Q: What does HSE06 hybrid DFT give for monoclinic Pb4SnSe2Te3 (010) [Cm] (6.7 Å thick layer)?
A: The surface energy γ is 0.4 J/m^2.

Q: What does DFT (PBEsol) give for a (010)-oriented surface of orthorhombic CaAuZn2 intermetallic [Cmcm] (9.9 Å thick layer)?
A: The surface energy γ is 0.8 J/m^2.

Task: estimate the r2SCAN+SOC result for orthorhombic Cu2GeSTe2 (100) [Imm2] (8.3 Å thick layer) (remark: doubtful: it includes the strain energy of another functional's geometry).
Answer: surface energy γ 0.3 J/m^2

Task: estimate the HSEsol+SOC result for tetragonal AuAsO4 (100) [I-4] (15.1 Å thick layer) (remark: doubtful: it includes the strain energy of another functional's geometry).
Answer: surface energy γ 0.4 J/m^2